Calculated properties

A Zn atom (bonded to 4 O; 3.61 Å from the defect) at interstitial H (charge -1; as a hydroxyl; nearest metals Ga at 2.4 Å, Zn at 2.6 Å, In at 3.0 Å, Ga at 3.1 Å and Ga at 3.5 Å) in amorphous In-Ga-Zn-O (In:Ga:Zn = 1:2:1) was studied in HSE06 on r2SCAN geometries (remark: such values missed their lab check; a learned potential made the glass; it may ionize in a larger cell; metals trap two of the electrons, and in HSE06 such forms are almost never as stable as charge +1), where its quadrupole coupling C_Q of ⁶⁷Zn equals 15.9 MHz. A Zn atom (bonded to 4 O; 3.90 Å from the defect) at an O vacancy (charge +2; the missing O was bonded to 2 Ga and 1 Zn; nearest metals Ga at 2.0 Å, Ga at 2.4 Å, Zn at 2.7 Å, Ga at 3.5 Å and Ga at 3.7 Å) in amorphous Ga-Zn oxide (Ga:Zn = 1:1) was studied in LAK on r2SCAN geometries (remark: such values missed their lab check; a learned potential made the glass), where its quadrupole coupling C_Q of ⁶⁷Zn equals 5.1 MHz. A Zn atom (bonded to 4 O; 2.40 Å from the defect) at interstitial H (charge +1; as a hydroxyl; nearest metals Zn at 2.4 Å, In at 2.5 Å, Zn at 2.5 Å, In at 2.6 Å and Zn at 3.0 Å) in amorphous InZnO_x (In/Zn = 1/3) was studied in LAK on r2SCAN geometries (remark: such values missed their lab check; a learned potential made the glass), where its quadrupole coupling C_Q of ⁶⁷Zn equals -30.0 MHz. A Zn atom (bonded to 4 O; 2.62 Å from the defect) at interstitial H (charge -1; as a hydroxyl; nearest metals Zn at 2.5 Å, Zn at 2.6 Å, Zn at 2.6 Å, In at 2.7 Å and In at 2.7 Å) in amorphous In-Zn oxide (In:Zn = 1:2) was studied in DFT (r2SCAN) (remark: such values missed their lab check; a learned potential made the glass; it may ionize in a larger cell; metals trap two of the electrons, and in HSE06 such forms are almost never as stable as charge +1; includes a lasting rearrangement of the glass), where its quadrupole coupling C_Q of ⁶⁷Zn equals 18.9 MHz and its field-gradient asymmetry η equals 0.54. Within HSE06 on r2SCAN geometries, a Zn atom (bonded to 3 O and 1 H; to 4 O without the defect; 1.87 Å from the defect) at an O vacancy with one H 2.8 Å away (charge -1; as H on metal; the missing O was bonded to 2 In, 1 Ga and 1 Zn; the metals nearest to the vacant site are In at 1.5 Å, In at 2.1 Å, Zn at 2.2 Å, Ga at 2.2 Å and Ga at 3.4 Å) in amorphous In-Ga-Zn oxide (In:Ga:Zn = 3:1:2) (remark: such values missed their lab check; a learned potential made the glass; metals trap two of the electrons, and in HSE06 such forms are almost never as stable as charge +1) is found to have a quadrupole coupling C_Q of ⁶⁷Zn of 35.5 MHz. A Zn atom (bonded to 4 O; 3.23 Å from the defect) at an O vacancy (charge 0; the missing O was bonded to 1 In, 1 Ga and 1 Zn; nearest metals Zn at 2.1 Å, In at 2.3 Å, Ga at 2.5 Å, Ga at 2.6 Å and Zn at 3.2 Å) in amorphous In-Ga-Zn-O (In:Ga:Zn = 3:2:1) was studied in HSE06 on r2SCAN geometries (remark: such values missed their lab check; a learned potential made the glass), where its quadrupole coupling C_Q of ⁶⁷Zn equals 16.9 MHz. A Zn atom (bonded to 4 O at 1.92 to 2.05 Å) (the lower in coupling of 2 such) in amorphous GaZnO_x (Ga/Zn = 1/5) (quenched structure 6, no defects) was studied in r2SCAN with semicore states (remark: such values missed their lab check; a learned potential made the glass), where its quadrupole coupling C_Q of ⁶⁷Zn equals 12.7 MHz. A Zn atom (bonded to 4 O at 1.97 to 2.10 Å) in amorphous GaZnO_x (Ga/Zn = 1/2) (quenched structure 7, no defects) was studied in r2SCAN with semicore states (remark: such values missed their lab check; a learned potential made the glass), where its quadrupole coupling C_Q of ⁶⁷Zn equals 46.6 MHz.